Simulation summary

Within r2SCAN+rVV10, Ca₂SnBi [P4/mmm, tetragonal] is found to have a permittivity at 633 nm (ε1) of -2.5 and a permittivity at 633 nm (ε2) of 5.5.
Nb₈Zn [I4/mmm, tetragonal] was studied in r2SCAN, where its permittivity at 633 nm (ε1) equals -10 and its permittivity at 633 nm (ε2) equals 25.
YTe3 [Cmcm] was studied in r2SCAN+rVV10, where its permittivity at 633 nm (ε1) equals -2.8 and its permittivity at 633 nm (ε2) equals 2.6.
Within r2SCAN, Ca₃Ga₃Ge₂ [Cmcm, orthorhombic] is found to have a permittivity at 633 nm (ε1) of 8.7 and a permittivity at 633 nm (ε2) of 17.
La₂MgAl [Imm2, orthorhombic] was studied in r2SCAN, where its permittivity at 633 nm (ε1) equals -9.6 and its permittivity at 633 nm (ε2) equals 25.
Within r2SCAN, Ag₃Zn₄In [Pmma, orthorhombic] is found to have a permittivity at 633 nm (ε1) of -25 and a permittivity at 633 nm (ε2) of 27.
Within r2SCAN+rVV10, AgTa₂Te₄ [Pm, monoclinic] is found to have a permittivity at 633 nm (ε1) of 9.5 and a permittivity at 633 nm (ε2) of 9.5.
La₃Pd₃Pt [Imm2, orthorhombic] was studied in r2SCAN, where its permittivity at 633 nm (ε1) equals 5.3 and its permittivity at 633 nm (ε2) equals 17.
Within r2SCAN, Pd₅Bi₂ [Cccm, orthorhombic] is found to have a permittivity at 633 nm (ε1) of -7.0 and a permittivity at 633 nm (ε2) of 26.
Within r2SCAN, YPt₂B [P6₂22, hexagonal] is found to have a permittivity at 633 nm (ε1) of 4.5 and a permittivity at 633 nm (ε2) of 21.
GdMnSi [P4/nmm, tetragonal] was studied in r2SCAN, where its permittivity at 633 nm (ε1) equals 7.5 and its permittivity at 633 nm (ε2) equals 17.
Within r2SCAN, Ti₅Ir₆Cu [Immm, orthorhombic] is found to have a permittivity at 633 nm (ε1) of 14 and a permittivity at 633 nm (ε2) of 30.
Fr2MnI6 [Fm-3m] was studied in r2SCAN+U+rVV10, where its permittivity at 633 nm (ε1) equals 2.7 and its permittivity at 633 nm (ε2) equals 0.36.
Within r2SCAN, La₂IrGa [P2₁/m, monoclinic] is found to have a permittivity at 633 nm (ε1) of -1.9 and a permittivity at 633 nm (ε2) of 11.
Mg₅Ga₄Sn [P4/mmm, tetragonal] was studied in r2SCAN, where its permittivity at 633 nm (ε1) equals -22 and its permittivity at 633 nm (ε2) equals 18.
TbMgSn [I4/mmm] was studied in r2SCAN, where its permittivity at 633 nm (ε1) equals 6.3 and its permittivity at 633 nm (ε2) equals 15.
Within r2SCAN, ScMg₃Pt₁₂ [P4/mmm, tetragonal] is found to have a permittivity at 633 nm (ε1) of 1.4 and a permittivity at 633 nm (ε2) of 24.
Within r2SCAN, Ti4ZnC2 [Cmcm] is found to have a permittivity at 633 nm (ε1) of 5.3 and a permittivity at 633 nm (ε2) of 17.
Mg₂Rh₄InSn [P4/mmm, tetragonal] was studied in r2SCAN, where its permittivity at 633 nm (ε1) equals 0.34 and its permittivity at 633 nm (ε2) equals 19.
MgNi7P2 [I4/mmm] was studied in r2SCAN, where its permittivity at 633 nm (ε1) equals -7.1 and its permittivity at 633 nm (ε2) equals 21.
Within r2SCAN, PdAu₅Zn₆ [Immm, orthorhombic] is found to have a permittivity at 633 nm (ε1) of -14 and a permittivity at 633 nm (ε2) of 4.7.
La₂Pt₄ZnSi₃ [P4̄m2, tetragonal] was studied in r2SCAN, where its permittivity at 633 nm (ε1) equals -0.93 and its permittivity at 633 nm (ε2) equals 12.
Cu₂SeCl₂ [C2/c, monoclinic] was studied in r2SCAN, where its permittivity at 633 nm (ε1) equals -0.52 and its permittivity at 633 nm (ε2) equals 5.4.
ordered La₃GeSe₀.₅S₁.₅ [C2/m, monoclinic] was studied in r2SCAN+rVV10, where its permittivity at 633 nm (ε1) equals 3.4 and its permittivity at 633 nm (ε2) equals 7.3.